{"formula": "CdHgZn3Te5", "sg": "Cm", "case": "(010) surface, 4.4 Å film", "xc": "HSE06", "electron affinity [eV]": 3.04}
{"formula": "Zr4CoP", "sg": "P4/mcc", "xc": "BLYP", "N(E) within ~0.4 eV of EF [states/eV per atom]": 1.002}
{"formula": "MoPt4Ni3", "sg": "C2/m", "xc": "HSE06", "N(E) within ~0.4 eV of EF [states/eV per atom]": 0.343, "spin polarisation near the Fermi level [%]": -3.76, "maximum site-projected spin moment [μB]": 1.351}
{"formula": "Cs3BP2(110) surface", "sg": "C2/c", "case": "film 13.2 angstroms in thickness", "xc": "HSE06", "ionization potential (IP) [eV]": 2.75}
{"formula": "CoAl2", "sg": "P4/mmm", "case": "neutral interstitial N atom (N_i), 24-atom supercell", "xc": "r²SCAN", "N(E) within ~0.4 eV of EF [states/eV per atom]": 0.329}
{"formula": "Cr2As", "sg": "P4/nmm", "xc": "PET-OMat-S (machine-learned potential)", "ΔEf [eV per atom]": -0.03}
{"formula": "CdHg5Te6", "sg": "P31m", "xc": "vdW-DF-cx", "remark": "doubtful: it includes the strain energy of another functional's geometry", "ΔEf [eV per atom]": -0.15}
{"formula": "Ti4Mn16Al3Ga", "sg": "P-43m", "xc": "r²SCAN", "volumetric mass density [g/cc]": 7.005, "mean nearest-neighbour distance [Å]": 2.466, "a-axis length [Å]": 6.615, "average distance d_avg from Al to the 16 nearest atoms [Å]": 2.772, "average distance d_avg from Ga to the 16 nearest atoms [Å]": 2.771}